Computed values

Q: What does r2SCAN meta-GGA give for a (20-21)-oriented surface of Co3NdSi2 in P6/mmm, No. 191 (without spin polarization)?
A: The γ_surf is 1.95 J/m².

Task: estimate the r2SCAN meta-GGA result for a (100)-oriented surface of ordered Mg0.25Cd0.5Zn0.25Te in P-4m2, No. 115.
Answer: γ_surf 0.30 J/m²

Task: estimate the r2SCAN meta-GGA result for a (11-1)-oriented surface of B3Ba2CaN6NaSr in C2/m, No. 12 (remark: may be polar).
Answer: γ_surf 1.09 J/m²

Task: estimate the r2SCAN+rVV10 result for a (110)-oriented surface of Cl2SeTl4 in I-42d, No. 122.
Answer: γ_surf 0.33 J/m²

Q: What does r2SCAN+rVV10 give for a (110)-oriented surface of AlBeNaTe3 in C2/c, No. 15?
A: The γ_surf is 0.40 J/m².

Task: estimate the r2SCAN meta-GGA result for a (010)-oriented surface of O19Ti10 in P-1, No. 2.
Answer: γ_surf 1.11 J/m²

Task: estimate the r2SCAN meta-GGA result for a (310)-oriented surface of AgCdIn2O12V3 in C2/c, No. 15.
Answer: γ_surf 0.63 J/m²

Q: What does r2SCAN meta-GGA give for a (001)-oriented surface of Ag16B8Ga7O32Tl in I-4, No. 82?
A: The γ_surf is 0.92 J/m².

Q: What does r2SCAN+rVV10 give for a (001)-oriented surface of BaBiO6TeTl in P4/nmm, No. 129 (remark: may be polar)?
A: The γ_surf is 0.91 J/m².

Q: What does r2SCAN+rVV10 give for a (01-13)-oriented surface of CuS2Sc in P3m1, No. 156?
A: The γ_surf is 0.77 J/m².

Q: What does r2SCAN meta-GGA give for a (01-1)-oriented surface of Li8O6Ta in P-1, No. 2?
A: The γ_surf is 0.05 J/m².

Q: What does r2SCAN meta-GGA give for a (102)-oriented surface of Al4As6MgSi in P-42_1m, No. 113?
A: The γ_surf is 1.04 J/m².

Task: estimate the r2SCAN meta-GGA result for a (11-20)-oriented surface of Ca3OSn in R-3m, No. 166.
Answer: γ_surf 0.99 J/m²

Q: What does r2SCAN meta-GGA give for a (11-20)-oriented surface of Pb4PdPt3 in P6_3/mmc, No. 194?
A: The γ_surf is 0.82 J/m².

Q: What does r2SCAN+rVV10 give for the (210) surface of BiHf3Si3BO16 in P-4m2 (remark: may be polar)?
A: The γ_surf is 1.56 J/m².

Q: What does r2SCAN meta-GGA give for a (101)-oriented surface of GeLaPd2 in Pnma, No. 62?
A: The γ_surf is 1.06 J/m².